Calculated properties

a-SiO₂ with a surface OH coverage of 4.1 per nm², reaction O-H* + Si(NCO)4 → O-Si(NCO)3* + HNCO, cell footprint 1.45 nm², gas pressure set to 10 Pa by transition-state theory on r2SCAN+rVV10 (remark: this method missed its lab check on sticking probabilities; one patch of a glass that a learned potential made; the adsorbed and transition states count from slightly different forms of the surface; the slab has a lower form) => Arrhenius activation energy referenced to the adsorbed state at 250 °C 1.22 eV, log10(ν / s⁻¹) of the reaction out of the adsorbed state at 250 °C 12.1, log10 of the rate constant from the adsorbed state in s⁻¹ at 250 °C 0.4